An inhibitor layer of (dimethylamino)trimethylsilane (bound by SiMe3(NMe2) → SiC5H14N* + ½ H2) on clean W(110) (slab cell with a surface area of 1.48 nm²) was studied in RPBE//r2SCAN+rVV10 (remark: r2SCAN+rVV10 missed its lab check on layers' densities and losses; its electronic state is in doubt), where its differential adsorption reaction energy per molecule, 2 → 2.7 molecules/nm² (negative = exothermic) equals 2.50 eV.
Within RPBE//r2SCAN+rVV10, an inhibitor layer of butyl(dimethylamino)dimethylsilane (bound by SiMe2(nBu)(NMe2) → SiC8H20N* + ½ H2) on clean Cu(111) (slab cell with a surface area of 1.48 nm²) (remark: r2SCAN+rVV10 missed its lab check on layers' densities and losses) is found to have a differential adsorption reaction energy per molecule, 0 → 0.7 molecules/nm² (negative = exothermic) of 1.89 eV, a differential adsorption reaction energy per molecule, 0.7 → 1.3 molecules/nm² (negative = exothermic) of 2.16 eV and a differential adsorption reaction energy per molecule, 1.3 → 2 molecules/nm² (negative = exothermic) of 1.97 eV.
Within rev-vdW-DF2, an ordered monolayer of the thiol C6H6S (R-SH → RS* + H*, R = phenyl, H* on a surface anion) on clean Cu2O(111) surface (remark: not checked against measurements; a non-stoichiometric surface may be more stable; a small difference, which magnifies errors; at one density or more, the molecules pull a cation off the surface, and may etch it; at one density or more, includes a rearrangement of the surface) is found to have a differential reaction energy per molecule from 3.23 to 4.84 molecules/nm² (negative = favorable) of -1.5 eV.
Within rev-vdW-DF2//r2SCAN+rVV10, an inhibitor layer of bis(dimethylamino)dimethylsilane (bound by SiMe2(NMe2)2 → SiC6H17N2* + ½ H2) on clean Pt(111) (slab cell with a surface area of 1.67 nm²) (remark: r2SCAN+rVV10 missed its lab check on layers' densities and losses) is found to have a differential adsorption reaction energy per molecule, 0 → 0.6 molecules/nm² (negative = exothermic) of -1.73 eV.
An ordered monolayer of the aminosilane C10H17NSi (O-H* + R-SiMe2(NMe2) → O-SiMe2R* + HNMe2, R = phenyl) on α-SiO2(0001) (quartz) bearing 9.7 geminal Si-OH groups per nm² was studied in optB88-vdW on rev-vdW-DF2 geometries (remark: not checked against measurements; a small difference, which magnifies errors; at one density or more, includes a rearrangement of the surface), where its differential reaction energy per molecule from 2.44 to 3.25 molecules/nm² (negative = favorable) equals 1.2 eV.
Within optB88-vdW on rev-vdW-DF2 geometries, an ordered monolayer of the phosphonic acid C11H25O3P (R-PO(OH)2 → RPO3H* + ½ H2, R = undecyl) on clean Co(0001) (remark: not checked against measurements; a small difference, which magnifies errors) is found to have a differential reaction energy per molecule from 3.17 to 3.81 molecules/nm² (negative = favorable) of -3.0 eV and a differential reaction energy per molecule from 3.81 to 4.76 molecules/nm² (negative = favorable) of -3.3 eV.
An ordered monolayer of the carboxylic acid C13H26O2 (R-COOH → RCOO* + H*, R = dodecyl, H* on a surface anion) on bare α-Al2O3(0001) was studied in optB88-vdW on rev-vdW-DF2 geometries (remark: not checked against measurements; a small difference, which magnifies errors), where its differential reaction energy per molecule from 2.56 to 3.41 molecules/nm² (negative = favorable) equals -4.5 eV and its differential reaction energy per molecule from 3.41 to 5.11 molecules/nm² (negative = favorable) equals -3.3 eV.
An inhibitor layer of benzoic acid (bound by PhCOOH → C7H5O2* + ½ H2) on clean Mo(110) (slab cell with a surface area of 1.54 nm²) was studied in r2SCAN+rVV10 (remark: this method missed its lab check on layers' densities and losses), where its differential adsorption reaction energy per molecule, 0 → 0.7 molecules/nm² (negative = exothermic) equals -4.79 eV, its differential adsorption reaction energy per molecule, 0.7 → 1.3 molecules/nm² (negative = exothermic) equals -4.57 eV, its differential adsorption reaction energy per molecule, 1.3 → 2 molecules/nm² (negative = exothermic) equals -4.78 eV and its differential adsorption reaction energy per molecule, 2 → 2.6 molecules/nm² (negative = exothermic) equals -1.82 eV.
An ordered monolayer of the sulfonic acid C6H6O3S (R-SO3H → RSO3* + H*, R = phenyl, H* on a surface anion) on bare monoclinic HfO2(-111) was studied in BEEF-vdW on rev-vdW-DF2 geometries (remark: not checked against measurements; a small difference, which magnifies errors), where its differential reaction energy per molecule from 2.29 to 4.58 molecules/nm² (negative = favorable) equals -0.9 eV.
Within rev-vdW-DF2, an ordered monolayer of the thiol C8H18S (R-SH → RS* + H*, R = octyl, H* on a surface anion) on bare (-111)-oriented monoclinic ZrO2 surface (remark: not checked against measurements; a small difference, which magnifies errors; at one density or more, protons moved, so the layer isn't quite the equation's product) is found to have a differential reaction energy per molecule from 2.25 to 4.51 molecules/nm² (negative = favorable) of -1.3 eV.
An inhibitor layer of acetylacetone (enol) (bound by Hacac → C5H7O2* + ½ H2) on clean Ru(0001) (slab cell with a surface area of 1.57 nm²) was studied in r2SCAN+rVV10 (remark: this method missed its lab check on layers' densities and losses), where its differential adsorption reaction energy per molecule, 0 → 0.6 molecules/nm² (negative = exothermic) equals -2.35 eV, its differential adsorption reaction energy per molecule, 0.6 → 1.3 molecules/nm² (negative = exothermic) equals -2.32 eV, its differential adsorption reaction energy per molecule, 1.3 → 1.9 molecules/nm² (negative = exothermic) equals -2.12 eV, its differential adsorption reaction energy per molecule, 1.9 → 2.5 molecules/nm² (negative = exothermic) equals -0.97 eV and its differential adsorption reaction energy per molecule, 2.5 → 3.2 molecules/nm² (negative = exothermic) equals -0.34 eV.
An inhibitor layer of hexafluoroacetylacetone (enol) (bound by Hhfac → C5HO2F6* + ½ H2) on clean TiN(100) (slab cell with a surface area of 1.78 nm²) was studied in optB88-vdW//r2SCAN+rVV10 (remark: r2SCAN+rVV10 missed its lab check on layers' densities and losses; its electronic state is in doubt; the full layer is bonded otherwise than a lone molecule), where its differential adsorption reaction energy per molecule, 2.2 → 2.8 molecules/nm² (negative = exothermic) equals -2.02 eV and its differential adsorption reaction energy per molecule, 2.8 → 3.4 molecules/nm² (negative = exothermic) equals 0.10 eV.
Within ωB97M-V//r2SCAN+rVV10, an inhibitor layer of 2,2,6,6-tetramethyl-3,5-heptanedione (enol) (bound by Hthd + NH2* → C11H19O2* + NH3) on amorphous Si3N4 with 4.3 NH2 and 4.3 NH per nm² (1.16 nm² cell) (remark: r2SCAN+rVV10 missed its lab check on layers' densities and losses; one patch of a glass that a learned potential made; the slab has a lower form; this layer may not form) is found to have a differential adsorption reaction energy per molecule, 0 → 0.9 molecules/nm² (negative = exothermic) of -0.70 eV, a differential adsorption reaction energy per molecule, 0.9 → 1.7 molecules/nm² (negative = exothermic) of -0.76 eV and a differential adsorption reaction energy per molecule, 1.7 → 2.6 molecules/nm² (negative = exothermic) of 3.15 eV.